Calculated properties

Crystal	Symmetry	Theory	r2SCAN refractive index	Δn (r2SCAN)
stannite-type Cu2CdSiTe4	-	r2SCAN, on the structure from r2SCANh, of the electrons alone, at long wavelengths	3.257	0.094
tetragonal thallium monoselenide	I4/mcm	r2SCAN, on the structure from HSEsol, of the electrons alone, at long wavelengths	3.242	0.295